First-principles data

Compound  Symmetry  Case  Method  Remark  Result
the reaction SiHCH2CHCH2* → CH2CHCH2* + SiH* on Si-terminated MnP-type RhSi(011) (axes b < a < c)  -  -  RPBE//rev-vdW-DF2  not checked against measurements  ΔE of reaction with adsorbates at infinite separation 0.07 eV
(11-20)-cut slab of B4 (wurtzite, P63mc) ZnO with 5 cationic layers and vacuum on both sides  -  bare  HSE06 on r2SCAN+rVV10 geometries  not checked against measurements; the k-mesh can miss a band edge  mean IE of the two faces 7.00 eV; electron affinity averaged over both surfaces 4.03 eV; computed band gap (counting any surface states) 2.98 eV
the gas-phase dissociative ionization e⁻ + SiCpCl2 → SiCpCl⁺ + Cl + 2 e⁻  -  -  ωB97M-V//ωB97X-D3(BJ)  not checked against measurements  Eth (thermochemical, 0 K) 10.51 eV
vacuum-separated ZrO2 (011) slab containing 8 cation planes and constructed from the nonpolar orthorhombic structure (space group Pbcn)  -  indexed on a 5.0 × 5.6 × 5.2 Å cell, bare  one-shot HSE06 on r2SCAN+rVV10 orbitals and geometries  not checked against measurements; the Pbcn crystal isn't quite a minimum; the film left that phase as it relaxed, and what it became depends on the search; the k-mesh can miss a band edge  mean IE of the two faces 7.50 eV; electron affinity averaged over both surfaces 1.79 eV; computed band gap (counting any surface states) 5.72 eV
the reaction AlH(N(CH3)2)2* → Al(N(CH3)2)2* + H* on Al/Rh-terminated RhAl(110)  -  -  harmonic transition-state theory on optB88-vdW//rev-vdW-DF2  the same calculation in rev-vdW-DF2 missed its lab check on barriers  base-10 logarithm of the forward reaction rate constant in s⁻¹ at 200 °C 12.4; base-10 logarithm of the forward reaction rate constant in s⁻¹ at 300 °C 12.8; base-10 logarithm of the forward reaction rate constant in s⁻¹ at 400 °C 13.0; log10 of the reverse rate coefficient in s⁻¹ per surface site at 300 °C, for unit coverages of the reacting species 13.1; log10 γ at 300 °C, γ = reaction probability per gas-surface collision 0.0
Au  Fm-3m  freestanding [100]-oriented nanowire, 0.87 nm in diameter,, 14 atoms per repeat, 300 K, current along the wire  r²SCAN  not checked against measurements; partly reconstructed from the ideal cut  conductance in the ballistic limit 7.95 G₀; conductance per unit cross-section in the ballistic limit 1.03 ×10¹⁵ S/m²; conductance per unit cross section relative to bulk in the ballistic limit 1.19; ratio of electrical conductivity to that of the bulk for a common constant relaxation time 0.995
amorphous Al2O3 with 7.2×10¹⁴ OH/cm²  -  reaction O-[C3H9Si]* + MoO2Cl2 → O-MoOCl2(O[C3H9Si])* at a full inhibitor layer of hexamethyldisilazane (bound by SiMe3(NHSiMe3) + H* → SiC3H9* + SiC3H11N; 2.7 per nm²), 1.11 nm² cell, gas at 10 Pa  transition-state theory on optB88-vdW//r2SCAN+rVV10  not checked against measurements; one patch of a glass that a learned potential made; the slab has a lower form; with estimated vibrations  log10 of the rate constant from the adsorbed state in s⁻¹ at 400 °C 2.5
NiSi2  -  close-packed B-type step (triangular microfacet) on the (111) surface, fluorite structure, unreconstructed, terrace ending in a whole Si-Ni-Si layer, one layer high, from the vicinal (221) surface with terraces 11.0 Å wide, third lowest-energy edge termination in PBEsol at midway chemical potentials, whose least coordinated atom is Si with 4 neighbours, with 1 more Si atom per period than the crystal and its terraces would have  GGA-PBEsol  the same calculation in r2SCAN+rVV10 missed its lab check  step energy per repeat unit at the midpoint of the pure-element chemical potential limits 988 meV; ledge energy per unit length at the centre of the chemical potential window set by the pure elements 259.0 meV/Å; step formation energy per period in the Ni-rich limit (μ_Ni of pure Ni) 1326 meV; step formation energy per period in the Si-rich limit (μ_Si of pure Si) 650 meV
otherwise clean Si(111)-2×2 with adatoms  -  reaction Cl* + H* → HCl(g) (recombinative desorption) at an adatom and the nearest rest atom (Si-Cl and Ge-H), 1.54 nm² cell  RPBE//r2SCAN+rVV10  not checked against measurements  energy of reaction to the separated products 1.72 eV; surface reaction energy excluding product desorption 1.66 eV; E_des of the gaseous product 0.06 eV
Zn at the (10-12)[1-210] symmetric tilt grain boundary in hcp Ru  -  substituting for Ru, 2.92 solute atoms per nm²  r2SCAN + Landauer transport  this method missed its lab check on pure metals' clean boundaries; may not be converged  excess specific resistance relative to the clean boundary 0.030 fΩ m²; areal resistance 0.575 fΩ m²; average probability of electron reflection 50.0 %; Landauer G/A 0.8700 ×10¹⁵ S/m²
MoSi2  I4/mmm  Al on Si's site  PBEsol on r2SCAN geometries  not checked against measurements; may not be converged with the cell's size  E_sol(Al), μ_Al = E_bulk(Al), μ_Si = E_bulk(Si) 0.26 eV
the gas-phase reaction GaH2Br → GaH2 + Br  -  -  ωB97M-V//PBE0-D3(BJ)  not checked against measurements  reaction enthalpy for bond cleavage at 298 K 377.5 kJ/mol; Gibbs free energy of reaction at 298 K and 1 bar 341 kJ/mol; Gibbs free energy of reaction at 500 K and 1 bar 315 kJ/mol; Gibbs free energy of reaction at 700 K and 1 bar 290 kJ/mol
gas-phase dissociation NbO(OMe)⁺ → Nb(OMe) + O⁺  -  -  ωB97M-V//ωB97X-D3(BJ)  not checked against measurements  dissociation energy at 0 K 14.22 eV
substitutional In impurity at a lattice site 2.2 Å beneath the (110) surface of Nb  -  -  BEEF-vdW on rescaled rev-vdW-DF2 geometries  the same calculation in rev-vdW-DF2 missed its lab check on pure metals  formation energy of substitutional In at the Nb site relative to InH3(g) − 3/2 H2(g) and Nb(s) -1.57 eV; solute segregation energy (zero at the corresponding site 4.6 Å deep, negative where this site is more stable) 0.48 eV
clean Mo(110)  -  reaction [C5H4N]* + Mo(CO)6 → [C5H4N]Mo(CO)5* + CO at a full inhibitor layer of pyridine (bound by pyridine → C5H4N* + ½ H2; 4.6 per nm²), 1.54 nm² cell  r2SCAN+rVV10  not checked against measurements; a higher saddle may lie on the way; from a constrained structure, not a true saddle  ETS relative to the separated reactants 2.84 eV; surface reaction barrier starting from the adsorbed state 3.28 eV
tetragonal BaTiO3  P4mm  interstitial Cu atom  DD-RSH-CAM  the perfect host is probably unstable at 0 K; a lower state may be missing; less sure for a partly filled d or f shell; this method missed its lab check  transition level ε(3+/2+) measured from the VBM 0.71 eV; transition level ε(3+/2+) measured down from the CBM 3.65 eV; transition level ε(2+/1+) measured from the VBM 3.79 eV; transition level ε(2+/1+) measured down from the CBM 0.56 eV
heavily molybdenum-doped ZnO (P63mc, 2.78% of the zinc replaced, 1.2×10²¹ dopant atoms/cm³)  -  periodic array of neutral dopants, at the undoped r2SCAN lattice, site symmetry 3m, no spin-orbit coupling  LAK on r2SCAN geometries  not checked against measurements  mean energy of the second-lowest minority-spin Mo d level in the conduction band (above the valence band edge) 3.44 eV; bottom of the second-lowest minority-spin Mo d level in the conduction band (above the valence band edge) 3.40 eV; top of the second-lowest minority-spin Mo d level in the conduction band (above the valence band edge) 3.66 eV; filling of the second-lowest minority-spin Mo d level in the conduction band 0.0 %; share on Mo of the second-lowest minority-spin Mo d level in the conduction band 73 %
CO(ads) on δ-Ni2Si(100), Ni termination, axes chosen so that b < a < c  -  1.05 nm² cell  RPBE//rev-vdW-DF2  not checked against measurements  average chemisorption or physisorption energy per adsorbate at 11.5 per nm², negative if bound -0.61 eV
clean Ir(111)  -  surface Ir atom (bonded to 9 Ir, and to As of the adsorbate; 0.1 Å above the adsorbate-free surface's top heavy atom) beside intact adsorbed AsH3, coverage 0.98 per nm²  RPBE ΔSCF on r2SCAN+rVV10 geometries  its lab check passed, but had no case like this; at best metastable, as a reacted form is lower  Ir 4f7/2 binding energy (referenced to the Fermi level, calibrated to one measured line) 60.67 eV; Ir 4f7/2 relative binding energy (substrate line set to zero) -0.13 eV
a-InGaZnO4 surface, OH coverage 6.9 nm⁻²  -  reaction O-H* + SiMe3(NMe2) → O-SiMe3* + HNMe2 (first ligand exchange), 1.16 nm² cell  r2SCAN+rVV10  this method missed its lab check on barriers; one patch of a glass that a learned potential made  barrier height referenced to the adsorbed state 0.58 eV; ETS relative to separated reactants -0.44 eV; reverse activation energy from the adsorbed products 1.06 eV; Ea,overall incl. desorption (largest energy increase from any state to a later one) 0.58 eV
amorphous SiO2 with 4.1×10¹⁴ OH/cm²  -  reaction OH* + HCOOH → O2CH* + H2O, 1.45 nm² cell, gas at 10 Pa  transition-state theory on optB88-vdW//r2SCAN+rVV10  not checked against measurements; one patch of a glass that a learned potential made; other bonds change too; the slab has a lower form; with estimated vibrations  Arrhenius activation energy for product desorption into the gas phase at 250 °C 0.48 eV; decadic logarithm of the rate constant for release of the gaseous product from the surface in s⁻¹ at 250 °C 11.1
vapor-phase SiH2 insertion into a bond of SiHCl3 producing SiH2ClSiHCl2  -  -  ωB97X-D3(BJ)  -  product Si-Cl distance for the bond that was broken 3.53 Å; Mayer bond order of the broken Si-Cl bond in the product 0.03; Si-Si distance (new bond in the product) 2.32 Å; Si-Si Mayer bond order (new bond in the product) 0.91; length of the new silicon–chlorine bond in the reaction product 2.06 Å; MBO(Si–Cl) for the new bond in the product 1.13
gas-phase dissociation AlH2(iBu) → AlH(iBu) + H  -  -  PBE0-D3(BJ)//ωB97X-D3(BJ)  not checked against measurements  bond strength (BDE, 0 K) 3.36 eV
amorphous In-Ga-Zn oxide (In:Ga:Zn = 4:2:3)  -  Ga atom (bonded to 4 O at 1.80 to 1.88 Å), defect-free, quenched sample 3  HSE06 on r2SCAN geometries  such values missed their lab check; a learned potential made the glass; the sign means little, as η is near 1  nuclear quadrupole coupling constant C_Q of ⁷¹Ga -16.3 MHz
a-InZnO (In:Zn = 1:1)  -  O atom (bonded to 1 In and 3 Zn; 2.95 Å from the defect) at interstitial H (charge -1; as a hydroxyl; nearest metals In at 2.3 Å, In at 2.7 Å, Zn at 2.8 Å, In at 2.8 Å and Zn at 3.0 Å)  r²SCAN  not checked against measurements; a learned potential made the glass; it may ionize in a larger cell; metals trap two of the electrons, and in HSE06 such forms are almost never as stable as charge +1; includes a lasting rearrangement of the glass; without the cell's charged background, about 0.2 eV higher per unit of positive charge; with the core hole its sign may differ  initial-state ΔBE(O 1s) vs. the O mean in the defect-free film 0.36 eV; change in the atom's initial-state O 1s binding energy on introducing the defect 0.13 eV
one Ca atom on a free-standing 1H-MoS2 sheet missing one complete MoS_6 trigonal prism  -  -  r2SCAN+rVV10  this method missed its lab check; the empty opening is metastable  depth of the deepest binding site below the free-atom energy (positive if bound) 5.59 eV; ETS − E_free atom for penetration through the sheet -4.78 eV; energy at the most stable site relative to bulk Ca -3.36 eV; transition-state energy for passing through the sheet, relative to bulk Ca -2.54 eV; energy of the most strongly bound site measured from the adatom state on the pristine sheet -3.83 eV; energy at the through-sheet saddle point with respect to an adatom on the defect-free sheet -3.02 eV
HfO2  P4_2/nmc  As-on-O substitution  HSE  the host's gap may be too narrow; not checked against measurements  transition level ε(5+/1+) measured from the VBM 3.44 eV; transition level ε(5+/1+) measured down from the CBM 2.88 eV; transition level ε(1+/1−) measured from the VBM 3.62 eV; transition level ε(1+/1−) measured down from the CBM 2.70 eV
NH2/NH-terminated a-Si3N4 (4.3 NH2 nm⁻², 4.3 NH nm⁻²)  -  C atom (in C4F5; bonded to 2 F and C) of reacted hexafluorobutadiene (split into C4F5 (on N) and F (on Si)), coverage 0.86 per nm²  r2SCAN ΔSCF on r2SCAN+rVV10 geometries  not checked against measurements; one small patch, and a learned potential made the glass; the surface is metastable, as it has a lower form; other products may be lower; less sure, as electrons probably drifted into a level that the hole pulls down  BE(C 1s) − BE(C 1s, C bonded to 2 F and C in C4F6 gas) -2.49 eV; final-state contribution to the C 1s core-level shift relative to C bonded to 2 F and C in gas-phase C4F6 -1.15 eV
antipolar orthorhombic (Pbca) Hf0.5Zr0.5O2 with Dy on 12.5% of the cation sites and compensating vacancies on 3.12% of the O sites  -  stress-free, one quasi-random Hf14Zr14Dy4O62 cell  GGA-PBEsol  not checked against measurements  short lattice constant of the pseudocubic cell 5.058 Å; intermediate pseudo-cubic cell parameter 5.120 Å; longest pseudocubic lattice constant 5.253 Å
the gas-phase dissociation PMe3 → PMe2 + CH3  -  -  B2GP-PLYP-D3(BJ)//ωB97X-D3(BJ)  not checked against measurements  bond strength (BDE, 0 K) 3.01 eV
aqueous cleavage of the Hf-N bond of Hf(NH2)3-NHHf(NH2)3 (a cluster model of a nitrogen-rich nitride of Hf) by H2O2 (keeping its O-O bond)  -  3 further explicit waters, etchant at 1 mol/L, a path on which the metal first binds the new group  r2SCAN-D4/SMD//B3LYP-D4  this method missed its lab check; rough, as its top isn't a saddle; the metal has fewer neighbors than in many solids, so may react far more easily than its film; the metal may hold too few waters; ωB97M-V's barriers on metals are below measured ones; forms with a further bridge, which can be much lower, were left out  Δ‡G at 25 °C (greatest increase from the reactants or any preceding local minimum, counting those off the path) 47.7 kJ/mol; common logarithm of the transition-state theory (TST) rate per bond per second in 1 molar etchant at 25 °C 4.4
Ti adatom on C49 TiSi2(001) (Si/Ti-terminated)  -  ideal cut  r²SCAN  not checked against measurements; its lowest form is Ti on Si's site plus Si adatom; uses lower magnetic states in which it wasn't relaxed; this ideal face wouldn't be stable in equilibrium  E_f,eff (300 °C, stoichiometric bulk reference) 1.59 eV